Calculated properties

crystal & symmetry & theory & result \\
\hline
MgSc$_2$Au & #123 & MACE-MPA-0 (machine-learned potential) & isotropic shear modulus μ (Hill approximation) 34.03 GPa; Young's modulus E in the Hill approximation 87.48 GPa; c$_{11}$ 106.7 GPa; c$_{12}$ 60.94 GPa; c$_{13}$ 49.89 GPa; c$_{33}$ 84.16 GPa \\
CsBi2F7 & Cmmm & optB88-vdW & isotropic shear modulus μ (Hill approximation) 18.54 GPa; Young's modulus E in the Hill approximation 49.68 GPa; Voigt-Reuss-Hill Poisson ratio ν$_{VRH}$ 0.340; polycrystalline longitudinal elastic wave velocity v$_l$ 3.687 km/s; polycrystalline shear wave velocity 1.816 km/s \\